compound & symmetry & system & functional & volume per atom [Å³ per atom] \\
\hline
Sc5In2N7 & C2/m & (001)-plane biaxial strain: -2.25% & r2SCAN & 11.4 \\